Simulation summary

Tl3Y3USe8 (space group R-3m) was studied in r²SCAN+rVV10, where its E_coh per atom equals 4.75 eV per atom and its density ρ equals 6.37 g/cm3.

SrCa5 (space group Cm) was studied in r2SCAN, where its E_coh per atom equals 2.05 eV per atom, its electronic DOS g(E_F) equals 0.33 per eV per atom and its bare Sommerfeld coefficient equals 4.74 mJ/(mol K²).

Co3CrS4 (space group Cm) was studied in r2SCAN, where its E_coh per atom equals 4.21 eV per atom and its density ρ equals 4.08 g/cm3.